clean (100)-oriented TiN surface, reaction TiI4 → TiI3* + I* at a full inhibitor layer of butanethiol (bound by BuSH → C4H9S* + ½ H2; 5.6 per nm²), less one molecule per cell,, 1.78 nm² supercell by r²SCAN+rVV10 (remark: the inhibitors move aside, over an unknown barrier; the reference layer relaxed to a lower form) -> shorter reacting Ti-I distance at the transition state 3.73 Å, d_long(Ti-I) of the reacting pairs at the TS 4.17 Å